Simulation summary

Ir–ring bond cleavage in Ir(cyclo[CCHCHCHCH])(CH2CHCHCH2)* on Ir(111) to give adsorbed Ir(CH2CHCHCH2) and adsorbed cyclo[CCHCHCHCH]
functional: RPBE//rev-vdW-DF2
remark: the saddle has no imaginary mode on a rigid slab
reaction barrier measured from the adsorbed reactant: 0.97 eV